First-principles data

VRbI3 (space group No. 194) by LDA+U (remark: not the ground state) => magnetic moment per atom 0.60 μB/atom
Fe2P2O7 (space group No. 12) by rev-vdW-DF2 => magnetic moment per atom 0.73 μB/atom